DFT results

r²SCAN+U run on Ca2FeAl2Si4BO16 (P-1) finished: pressure derivative of the band gap = 9.8 meV/GPa, theoretical ∂Eg/∂(ln V) = -1.23 eV, theoretical derivative of the smallest direct gap with respect to ln V = -1.45 eV, logarithmic volume derivative of the magnetic moment = 0.01, bulk modulus (K) = 125 GPa
r2SCAN run on MgSn₂Y₂ (P4/mbm, no. 127) finished: Y 4d PDOS per atom integrated over occupied states = 2.2, occupied Y 4d band center relative to the Fermi level = -1.89 eV, Sn 5s PDOS per atom integrated over occupied states = 1.4, occupied Sn 5s band center relative to the Fermi level = -7.86 eV, Sn 5p PDOS per atom integrated over occupied states = 3.3, occupied Sn 5p band center relative to the Fermi level = -2.58 eV
r²SCAN+rVV10 run on Cl₉Cs₃Pu₂Sr (P3̄m1, no. 164) finished: cell volume per atom = 35 Å³/atom
r2SCAN run on Ba9Nb2O(CN2)N8 (P-1) finished: bulk modulus (K) = 59.5 GPa
r2SCAN run on β-Sn2P2O7 (P-1) finished: electron effective mass me* at 6° to [011] = 0.60 m_0, electron mass in a direction 21° away from the perpendicular to the b–c plane = 1.0 m_0, electron effective mass me* at 5° to [111̄] = 1.3 m_0
r2SCAN run on Ag₅F₁₂Tl₂ (P1̄, no. 2) finished: cell volume per atom = 15 Å³/atom
r²SCAN+U run on MgNi3(P2O7)2 (P21/c) finished: average Bader volume of Mg = 5.7 Å3, average Bader volume of Ni = 8.9 Å3, average Bader volume of P = 2.8 Å3, average Bader volume of O = 13.3 Å3
r2SCAN run on Hf4GaSi (P4/mcc) finished: ⟨q_Bader⟩(Hf) = 0.81 e, ⟨q_Bader⟩(Ga) = -1.50 e, ⟨q_Bader⟩(Si) = -1.72 e
r²SCAN+rVV10 run on Rb2Cr2GeSe6 (C2/m) finished: Ge 4p PDOS per atom integrated over occupied states = 2.2, Se 4p PDOS per atom integrated over occupied states = 4.7, mean energy of the filled selenium 4p states measured from the valence band edge = -2.35 eV
r2SCAN run on Cu2PtGa (Pmmn) finished: unscreened Drude plasma energy = 6.79 eV, minimum unscreened ħω_p over polarizations = 5.77 eV, lowest plasmon excitation energy = 15.31 eV, localized surface plasmon resonance quality factor −ε1/ε2 at 633 nm = 0.70, solar absorptance at zero transmittance = 30 %, visible light transmittance of a 10 nm film = 31 %
r2SCAN run on TiTa2Pt (Ama2) finished: unscreened Drude plasma energy = 3.45 eV, minimum unscreened ħω_p over polarizations = 3.26 eV, lowest plasmon excitation energy = 16.63 eV, localized surface plasmon resonance quality factor −ε1/ε2 at 633 nm = 0.14, solar absorptance at zero transmittance = 35 %, visible light transmittance of a 10 nm film = 12 %
r2SCAN run on Ca₂CuNi₃Sb₄ (P4̄m2, no. 115) finished: plasma frequency ωp = 4.00 eV, Fermi-surface rms average of vF = 5.39 ×10⁵ m/s, product of resistivity and mean free path = 17.8 ×10⁻¹⁶ Ω m², lowest Drude plasma frequency = 3.46 eV, largest principal plasma frequency = 4.24 eV, ρλ along the most favorable axis = 15.8 ×10⁻¹⁶ Ω m²